crystal; symmetry; system; method; theoretical energy band gap [eV]
monoclinic Bi2ClS2ScSe2; No. 8; -; hybrid DFT (HSE06); 2.11
rhombohedral AgCsF6RbSc; No. 146; -; DFT (r2SCAN); 3.94
tetragonal Ga4P3Sb; No. 121; -; DFT (PBEsol); 0.82
rhombohedral CaHfO3 (calcium hafnate); No. 148; (10-11) surface, 9.1 Å thick film; r2SCAN+D3(BJ); 4.16
Zr2SSe3; Pmn21; sheet, 4 layers; HSEsol; 0.93
La3Pt2In3; P-62m; -; hybrid DFT (HSE06); 0.00
Al3Au3La; -; (100) slab, thickness ≈ 9 Å, indices referred to the ordered cell; HISS; 0.00
MnP-type palladium monogermanide(110); -; 4.5 Å thick film; DFT (PBEsol); 0.00
trigonal Au2Ba5Sr2(11-20); No. 164; 4.5 Å thick film; hybrid DFT (HSE06); 0.00
tetragonal MgRh2Ta(110); No. 123; 8.6 Å thick film; DFT (r2SCAN); 0.00
Li6NCl3; P-3m1; (11-20) surface, 3.6 Å film; TASK; 2.50
rhombohedral Ru4ScZr3; No. 166; -; hybrid DFT (HSE06); 0.00